First-principles data

| Formula | Symmetry | Theory | Mean atomic volume [Å³ per atom] |
|---|---|---|---|
| LiCr3O6 | P2 | PBE+U | 11 |
| HfZr3S8 | P1 | MACE-MPA-0 (machine-learned potential) | 20 |